Computed values

r2SCAN meta-GGA predicts that Ra₂SrSi₂O₇ (P-42₁m, #113) has a mass density of 5.43 g/cm3 and a cohesive energy of 6.00 eV/atom. r2SCAN+U gives monoclinic sodium cobalt orthosilicate a mass density of 3.24 g/cm3 and an energy relative to competing phases of -13 meV/atom.